Calculated properties

According to r2SCAN on r2SCAN+rVV10 geometries, one He atom in Si-rich a-SiN:H with 13 at.% H (Si52N56H16 model) (at one cell's bottleneck, in a ring of 5 Si and 5 N atoms, centred 1.08 Å from the nearest atom of the undisturbed glass, closest contact He to H 1.72 Å) (remark: not checked against measurements; the glass is a bond-switching model) has a bottleneck energy of the easiest permeation path through the glass, relative to the permeant in vacuum of 1.75 eV and a diffusion activation energy ED (maximum along the most favourable pathway through the glass, measured from the most stable site) of 1.70 eV. According to ωB97X-D3(BJ), the protonolysis reaction MoO(OH)3Cl(g) + H2O(g) → MoO(OH)4(g) + HCl(g) has a Mo-O distance (new bond, first product) of 1.87 Å, a Mayer's bond order for the new molybdenum-oxygen bond in the first-listed product of 1.03, a Hirshfeld charge of Mo in the first product of 1.03 e, an interatomic distance R(H-Cl) of the newly created bond in the second product of 1.28 Å and a Mayer bond index for the H-Cl bond formed in the second product of 0.99. At the ωB97M-V//ωB97X-D3(BJ) level, the gas-phase addition of H2S to MoOCl4 to form Mo(OH)(SH)Cl4 shows an Eckart tunneling correction factor for the highest transition state at 100 °C of 2.2, an Eckart tunneling correction factor for the highest transition state at 200 °C of 1.6, an Eckart tunneling correction factor for the highest transition state at 300 °C of 1.4 and an Eckart tunneling correction factor for the highest transition state at 400 °C of 1.3. According to rev-vdW-DF2, SiH3N(CH3)2(ads) on NiSi2(111) with Si termination and a precoverage of 15.6 Si/nm² (lateral cell area: 1.15 nm²) (remark: the surface itself rearranges; the layer rearranges into a lower form than its reference) has a net Bader charge of the adsorbate of -0.04 e, a ΔWF on adsorption of -1.52 eV and a highest-frequency harmonic mode of the adsorbate of 3024 cm⁻¹. At the r2SCAN+rVV10 level, I-covered InP(110) at a coverage of 1.4 I atoms/nm², starting from the clean surface (A = 1.47 nm² per surface cell) (remark: this method missed its lab check on level shifts) shows a surface-modification-induced change in vacuum level relative to the electrostatic potential at the slab center of 0.31 eV. At the HSE06 on r2SCAN geometries level, an O atom (bonded to 3 Ga at 1.89 to 1.99 Å) in amorphous Ga2O3 (defect-free quenched configuration #7) (remark: such values missed their lab check; a learned potential made the glass) shows a ¹⁷O quadrupole coupling C_Q (eQV_zz/h) of 2.38 MHz. At the RPBE//rev-vdW-DF2 level, the reaction Al(CH3)2Cl* → Al(CH3)2* + Cl* on Al/Ir-terminated IrAl(110) precovered with 3.9 Al per nm² (1.02 nm² cell) (remark: it may split as it lands) shows an activation energy (Ea) relative to the adsorbed reactant state of 0.28 eV. According to DFT-HSE06, the Mn-Al pair (Mn_Ga–Al_Ga) in wurtzite gallium mononitride (charge +1, spin 3/2, about C1 symmetry, nucleus: Ga with 4 N at 1.93 to 2.00 Å, 3.22 Å from the atom with the most spin) (remark: the isotropic part lacks core polarization) has a ⁶⁹Ga A-tensor eigenvalue of least magnitude of 25.8 MHz, a ⁶⁹Ga principal hyperfine coupling constant (second largest in magnitude) of 26.2 MHz and a ⁶⁹Ga principal hyperfine coupling constant (largest in magnitude) of 31.0 MHz.